Within DFT (r2SCAN), Mn at the Ir/α-Al2O3 coincidence phase boundary, (111) plane of Ir against the Al-terminated (0001) plane of α-Al2O3 (most stable site, solute coverage 1 atom per 0.77 nm², 3:1 coincidence cell, 30° rotation, Al2O3 strained -1.1% and -1.1%) (remark: an idealized interface, with no sites tried inside the Al2O3) is found to have a nearest Ir neighbor distance of the Mn solute of 2.67 Å, a Bader charge of the manganese solute of 1.04 e, a magnetic moment of the Mn solute (Hirshfeld) of 3.49 μ_B and a V_Vor(Mn solute) of 13.8 Å³.